Simulation summary

We ran PET-OMAD-S+D3(BJ) (machine-learned potential) on GaBNP [P3m1, No. 156] (5 GPa) and found that its volume is 11.1 Å³/atom.
We ran r2SCAN on TaP [Fm-3m] and found that its volume is 16.1 Å³/atom.